Q: What does r²SCAN, of the electrons alone, at long wavelengths give for ordered K₀.₅Li₀.₅Br [Cmc2₁, orthorhombic]?
A: The refractive index is 1.615 and the refractive index anisotropy (Δn) is 0.002.

Task: estimate the r²SCAN, of the electrons alone result for Rb2HfI4Br2 [I4/mmm].
Answer: refractive index 1.887

Q: What does r²SCAN, of the electrons alone give for ZnBe₃Po₄ [I-42m, tetragonal]?
A: The refractive index is 2.998 and the refractive index anisotropy (Δn) is 0.020.

Task: estimate the r²SCAN, of the electrons alone, at long wavelengths result for VMgLiO₄ [Cmcm, orthorhombic].
Answer: refractive index 1.847 and refractive index anisotropy (Δn) 0.021

Q: What does r²SCAN, of the electrons alone, at long wavelengths give for PaBiO₄ [R-3m, rhombohedral]?
A: The refractive index is 2.487 and the refractive index anisotropy (Δn) is 0.112.

Q: What does r²SCAN, of the electrons alone, at long wavelengths give for KBr2Cl [P21/m]?
A: The refractive index is 2.023 and the refractive index anisotropy (Δn) is 1.345.

Q: What does r²SCAN, of the electrons alone give for Be(CN)2 [P-43m]?
A: The refractive index is 1.536 and the refractive index anisotropy (Δn) is 0.000.

Task: estimate the r²SCAN, of the electrons alone result for HfLiRbTe₃ [Cmcm, orthorhombic].
Answer: refractive index 2.922 and refractive index anisotropy (Δn) 1.081

Task: estimate the r²SCAN, of the electrons alone, at long wavelengths result for Cu₂HoLiCl₆ [Pmn2₁, orthorhombic].
Answer: refractive index 1.814 and refractive index anisotropy (Δn) 0.132

Task: estimate the r²SCAN, of the electrons alone, at long wavelengths result for LiBF4 [P3121].
Answer: refractive index 1.297 and refractive index anisotropy (Δn) 0.003

Task: estimate the r²SCAN, of the electrons alone, at long wavelengths result for fergusonite NbSmO₄.
Answer: refractive index 2.110 and refractive index anisotropy (Δn) 0.109

Q: What does r²SCAN, of the electrons alone, at long wavelengths give for RbSb₂F₇ [P2₁/m, monoclinic]?
A: The refractive index is 1.537 and the refractive index anisotropy (Δn) is 0.062.

Task: estimate the r²SCAN, of the electrons alone, at long wavelengths result for CaZnSe₄C₄N₄ [P-1, triclinic].
Answer: refractive index 1.874 and refractive index anisotropy (Δn) 0.294

Task: estimate the r²SCAN, of the electrons alone, at long wavelengths result for VAlCa₂O₆ [R-3, rhombohedral].
Answer: refractive index 2.379 and refractive index anisotropy (Δn) 0.008

Task: estimate the r²SCAN, of the electrons alone, at long wavelengths result for AgNaF₄ [I4/mcm, tetragonal].
Answer: refractive index 1.637 and refractive index anisotropy (Δn) 0.079

Q: What does HSE06, of the electrons alone, at long wavelengths give for SrY2O4 [Pnma]?
A: The refractive index is 1.916 and the refractive index anisotropy (Δn) is 0.044.